First-principles data

Calculations on Rb3Bi2Cl6F3 in P-3m1 with r2SCAN+rVV10 yield a chlorine 3p occupation number per atom of 5.5, an occupied Cl 3p band centre relative to the VBM of -1.78 eV, a fluorine 2p occupation number per atom of 5.7 and an occupied F 2p band centre relative to the VBM of -3.59 eV. With r2SCAN+rVV10, we obtain for C4H8Cl4O2Te in Cmcm a carbon 2p occupation number per atom of 2.7, an occupied C 2p band centre relative to the VBM of -5.23 eV, a hydrogen 1s occupation number per atom of 0.7, an occupied H 1s band centre relative to the VBM of -5.10 eV, an oxygen 2p occupation number per atom of 4.5 and an occupied O 2p band centre relative to the VBM of -4.14 eV. With r2SCAN+U, we obtain for BaMn3Fe3O11 in Cmcm an oxygen 2p occupation number per atom of 5.1 and an occupied O 2p band centre relative to the VBM of -3.81 eV. Calculations on PtCuAg2 in Pmm2 with r²SCAN yield a platinum 5d occupation number per atom of 9.3, an occupied Pt 5d band center relative to the Fermi level of -2.59 eV, a copper 3d occupation number per atom of 9.8, an occupied Cu 3d band center relative to the Fermi level of -2.25 eV, a silver 4d occupation number per atom of 9.8 and an occupied Ag 4d band center relative to the Fermi level of -4.68 eV. With r²SCAN, we obtain for ZrTi2Ru in P4/mmm a zirconium 4d occupation number per atom of 3.4, an occupied Zr 4d band center relative to the Fermi level of -1.28 eV, a titanium 3d occupation number per atom of 2.8, an occupied Ti 3d band center relative to the Fermi level of -1.74 eV, a ruthenium 4d occupation number per atom of 7.4 and an occupied Ru 4d band center relative to the Fermi level of -2.86 eV. With r2SCAN+U, we obtain for SnMoF6 in P-1 a tin 5s occupation number per atom of 1.9, an occupied Sn 5s band centre relative to the VBM of -3.36 eV, a tin 5p occupation number per atom of 0.6, an occupied Sn 5p band centre relative to the VBM of -5.30 eV, a molybdenum 4d occupation number per atom of 3.4 and an occupied Mo 4d band centre relative to the VBM of -3.95 eV. Calculations on V3Rh3Pd2 in Immm with r²SCAN yield a vanadium 3d occupation number per atom of 3.8, an occupied V 3d band center relative to the Fermi level of -1.99 eV, a rhodium 4d occupation number per atom of 8.3, an occupied Rh 4d band center relative to the Fermi level of -3.09 eV, a palladium 4d occupation number per atom of 9.2 and an occupied Pd 4d band center relative to the Fermi level of -3.49 eV. Calculations on Ti5B2As in I4/mcm with r²SCAN yield an arsenic 4p occupation number per atom of 3.9 and an occupied As 4p band center relative to the Fermi level of -4.24 eV.